Simulation summary

formula; symmetry; system; functional; result
trigonal PtSeTe(11-20) surface; P3m1; 3.9 Å thin film; rev-vdW-DF2; calculated band gap 0.0 eV
cubic CsRb3H4; Pm-3m; -; DFT (PBEsol); "mean high-frequency relative permittivity 3.044; long-wavelength refractive index n_∞ averaged over polarisation directions 1.745; optical anisotropy Δn (n_e − n_o) 0.000"